{"formula": "Mg8PtAg2", "sg": "C2/m", "xc": "DFT (r2SCAN)", "mean atomic volume [Å3/atom]": 20}
{"formula": "CrNpO6Ra2", "sg": "No. 225", "xc": "r2SCAN+U", "mean atomic volume [Å3/atom]": 15}
{"formula": "AsCl2PPb4", "sg": "No. 10", "xc": "r2SCAN+rVV10", "mean atomic volume [Å3/atom]": 28}
{"formula": "YSc2AgC", "sg": "P4/mmm", "xc": "DFT (r2SCAN)", "mean atomic volume [Å3/atom]": 20}
{"formula": "P2Se7", "sg": "No. 2", "xc": "r2SCAN+rVV10", "mean atomic volume [Å3/atom]": 27}
{"formula": "RbLi2Br2Cl", "sg": "Cmcm", "xc": "r2SCAN+rVV10", "mean atomic volume [Å3/atom]": 27}
{"formula": "AuGd4LiO8", "sg": "No. 65", "xc": "DFT (r2SCAN)", "mean atomic volume [Å3/atom]": 13}
{"formula": "VRh6Sn", "sg": "P4/mmm", "xc": "DFT (r2SCAN)", "mean atomic volume [Å3/atom]": 14}
{"formula": "AlInNi2Pd2Ti2", "sg": "No. 115", "xc": "DFT (r2SCAN)", "mean atomic volume [Å3/atom]": 15}
{"formula": "K2Mn3S4", "sg": "P2/c", "xc": "DFT (r2SCAN)", "mean atomic volume [Å3/atom]": 23}
{"formula": "HfLi3S6V2", "sg": "No. 12", "xc": "DFT (r2SCAN)", "mean atomic volume [Å3/atom]": 17}
{"formula": "MnPd3Ti4", "sg": "No. 123", "xc": "DFT (r2SCAN)", "mean atomic volume [Å3/atom]": 15}
{"formula": "ZrNAt", "sg": "Pmmn", "xc": "r2SCAN+rVV10", "mean atomic volume [Å3/atom]": 25}
{"formula": "CrB-type IrTh", "xc": "DFT (r2SCAN)", "mean atomic volume [Å3/atom]": 23}
{"formula": "CsRbOsF6", "sg": "P312", "xc": "DFT (r2SCAN)", "mean atomic volume [Å3/atom]": 23}
{"formula": "CuNb2Pt", "sg": "No. 123", "xc": "DFT (r2SCAN)", "mean atomic volume [Å3/atom]": 16}